| compound | space group | system | theory | activation energy for oxygen migration by the vacancy mechanism along the most favourable path [eV] |
|---|---|---|---|---|
| Ca$_{5}$MnO$_{6}$ | C2/m, no. 12 | ion: O, by: vacancy, directions: 1 | r²SCAN (on a learned potential's structures, which DFT didn't relax again where its forces were small, with any size correction from that potential's own relaxations) | 1.40 |